DFT results

Within DFT (PBEsol), a bismuth-for-silicon substitution in C40 tungsten disilicide (1 out of 18) is found to have a substitutional energy of 4.94 eV.

Within PET-OMat-S+D3(BJ) (machine-learned potential), Bi substituting for Sn (next to 3 S and 3 Se) in Sn2GeS2Se4 [P3m1] (1 in 8) is found to have a substitutional energy of 1.07 eV.

A beryllium-for-magnesium substitution in magnesium tetraboride [Pnma] (1 out of 8) was studied in r2SCAN meta-GGA, where its substitutional energy equals 1.64 eV.

A nickel-for-copper substitution (site 9 of 10) in Cu19Ag [P-1] (1 out of 38) was studied in PET-OMat-S (machine-learned potential), where its substitutional energy equals 0.00 eV.

Within r2SCAN meta-GGA, a vanadium-for-hafnium substitution in SnHfMg2O6 [R3] (1 out of 4) is found to have a substitutional energy of 4.03 eV.

Sn substituting for Ti in Ti2C [I41/amd] (1 in 16) was studied in r²SCAN-L (remark: doubtful: it includes the strain energy of another functional's geometry), where its substitutional energy equals 2.55 eV.

Within DFT (PBEsol), a substitutional phosphorus atom (site 6 of 9) in silicon [P21/m] (1 out of 36) (remark: doubtful) is found to have a substitutional energy of 0.12 eV.

Ge substituting for Bi (site 2 of 2) in LiIrBi2O6 [R3] (1 in 6) was studied in rMS-RPBEl (remark: doubtful: it includes the strain energy of another functional's geometry), where its substitutional energy equals -0.16 eV.